{"compound": "trigonal GaInY2C2O2", "space_group": "P3m1", "method": "r²SCAN", "average electron effective mass [m_0]": 0.65}
{"compound": "rhombohedral Lu6MoO12", "space_group": "R-3", "system": "-3% uniaxial strain along [0001], other dimensions held", "method": "PBEsol", "remark": "doubtful", "average electron effective mass [m_0]": 3.78}
{"compound": "monoclinic Y4SiO8", "space_group": "C2/m", "method": "PBEsol", "average electron effective mass [m_0]": 0.56}
{"compound": "orthorhombic Ga5InP3As3", "space_group": "Pmm2", "method": "r²SCAN", "average electron effective mass [m_0]": 0.08}
{"compound": "KAg3CdC6N6", "space_group": "P312", "system": "+1.5% biaxial strain in the (0001) plane", "method": "PBEsol", "average electron effective mass [m_0]": 0.53}
{"compound": "rhombohedral CAl4Cl6O", "space_group": "R3m", "system": "at 1 GPa", "method": "HSE06+D3", "remark": "doubtful", "average electron effective mass [m_0]": 1.10}
{"compound": "PbHfSiO5", "space_group": "C2/c", "system": "+1.5% biaxial strain in the (100) plane", "method": "PBEsol", "remark": "doubtful", "average electron effective mass [m_0]": 1.42}
{"compound": "trigonal ordered Mg0.25Zn0.75Se", "space_group": "P3m1", "method": "r2SCAN+D4", "average electron effective mass [m_0]": 0.14}